First-principles data

hexagonal MoN₂H₂ [P6₃/mmc, No. 194] / r2SCAN+rVV10 with the gap of HSE06, with independent particles / largest principal refractive index at 1550 nm 3.25
orthorhombic SnPtS [Pca2₁, No. 29] / r2SCAN+rVV10 with the gap of HSE06, with independent particles / largest principal refractive index at 1550 nm 4.13
LiTiPtGa [F-43m] / r2SCAN with the gap of HSE06, with independent particles / largest principal refractive index at 1550 nm 4.20
trigonal W₄B₄Se₁₁S [P-3m1, No. 164] / r2SCAN+rVV10 with the gap of HSE06, with independent particles / largest principal refractive index at 1550 nm 3.38
monoclinic AgGeSbSe₃ [P2₁/c, No. 14] / r2SCAN with the gap of HSE06, with independent particles / largest principal refractive index at 1550 nm 3.12
HgMo3Se6 [C2/m] / r2SCAN+rVV10 with the gap of HSE06, with independent particles / largest principal refractive index at 1550 nm 4.03
hexagonal WBeN₂ [P6₃mc, No. 186] / r2SCAN+rVV10 with the gap of HSE06, with independent particles / largest principal refractive index at 1550 nm 3.37
rhombohedral AgYGeTe₃ [R3m, No. 160] / r2SCAN with the gap of HSE06, with independent particles / largest principal refractive index at 1550 nm 3.37
monoclinic CuAgSb₂Se₄ [P2₁/c, No. 14] / r2SCAN with the gap of HSE06, with independent particles / largest principal refractive index at 1550 nm 3.84
In2TeSe4 [I4/m] / r2SCAN+rVV10 with the gap of HSE06, with independent particles / largest principal refractive index at 1550 nm 3.31
zinc-blende GaAs [F-43m] / r2SCAN with the gap of HSE06, with independent particles / largest principal refractive index at 1550 nm 3.27
PtIn2Se4 [I4/m] / r2SCAN+rVV10 with the gap of HSE06, with independent particles / largest principal refractive index at 1550 nm 2.98
monoclinic CuAgSb₂S₄ [P2₁/m, No. 11] / r2SCAN with the gap of HSE06, with independent particles / largest principal refractive index at 1550 nm 3.28
SiSe2 [P-3m1] / r2SCAN with the gap of HSE06, with independent particles / largest principal refractive index at 1550 nm 3.11
monoclinic In₄Te₇Se₃ [Pm, No. 6] / r2SCAN+rVV10 with the gap of HSE06, with independent particles / largest principal refractive index at 1550 nm 3.70
cubic BeLiSb [F-43m, No. 216] / r2SCAN with the gap of HSE06, with independent particles / largest principal refractive index at 1550 nm 3.35